At the LAK on r2SCAN geometries level, an O atom (bonded to 2 In, 1 Ga and 1 Zn; 2.92 Å from the defect) at interstitial H (charge +1; as a hydroxyl; nearest metals In at 2.5 Å, In at 2.5 Å, Zn at 2.6 Å, In at 2.7 Å and In at 2.7 Å) in low-density amorphous InGaZnO4 (4.75 g/cm³) (remark: such values missed their lab check; a learned potential made the glass) shows an oxygen-17 quadrupolar coupling C_Q of -1.25 MHz.